formula & space group & system & method & theoretical band gap [eV] \\
\hline
In5Ga3Se8 & Pm & on the lattice of In5Ga3S8 & DFT (PBEsol) & 0.35 \\
C7H3F2N & P21/m & at 2 GPa & r2SCAN+D3(BJ) & 3.36 \\
Co2AgNi5 intermetallic & P2, monoclinic & +0.75% isotropic strain within the (001) plane & PBEsol+DMFT & 0.00 \\
Co2Ag2Sn3 intermetallic & Amm2, orthorhombic & - & HSE03 & 0.00 \\
HgCd2SSe2 & Cmc2_1, orthorhombic & - & HSE06 hybrid DFT & 1.17 \\
orthorhombic silicon(IV) sulfide & Ibam, orthorhombic & (010) biaxial strain, ε_∥ = -4.5%, ε_⊥ = 0 & RS-DDH & 4.37 \\
Sr2CoNbO6 (strontium cobalt niobium oxide) & Fm-3m, cubic & - & HSE12 & 4.30 \\
YFeIrSi2 (yttrium iron iridium silicide) & I-4m2, tetragonal & - & HSE06 hybrid DFT & 0.00 \\
copper(II) cyanamide & R-3m, rhombohedral & ε_[0001] = -1.5%, uniaxial & PBEsol+DMFT & 0.00 \\
RuCoNi2Si8 (ruthenium cobalt nickel silicide) & R-3m, rhombohedral & ε_[1-100] = -3%, uniaxial & HSE06 hybrid DFT & 0.00 \\
Ba3Bi4O9 (barium bismuth oxide) & R32, rhombohedral & - & evGW0@r2SCAN & 2.28 \\
TaMo2Pt2Al4 intermetallic & C222, orthorhombic & external pressure of 4 GPa & optPBE-vdW & 0.00 \\
NaLi2Ba3SbBi2 & Cm, monoclinic & - & r2SCANh & 1.40 \\
PdPtBi2O8 (palladium platinum bismuth oxide) & P2/m, monoclinic & - & r2SCAN meta-GGA & 0.00 \\
W2AlInO8 (tungsten aluminum indium oxide) & Cm, monoclinic & - & AM05 & 0.81 \\
Ir2As3N & P2_1, monoclinic & - & HSE06 hybrid DFT & 0.91 \\